Task: estimate the RPBE + harmonic transition-state theory on rescaled r²SCAN geometries and vibrations result for $\mathrm{B_{i}}$ diffusion in tungsten (W) (space group Pm$\bar{3}$n) (p(B$_2$H$_6$) = p(H$_2$) = 1 bar, assuming a dilute solution and no compound formation) (remark: the same calculation in r2SCAN missed its lab check on diffusivities).
Answer: log₁₀ of the permeability Φ (atoms m⁻¹ s⁻¹) at 100 °C -3.7, log₁₀ of the permeability Φ (atoms m⁻¹ s⁻¹) at 400 °C 10.3 and log₁₀ of the permeability Φ (atoms m⁻¹ s⁻¹) at 800 °C 16.9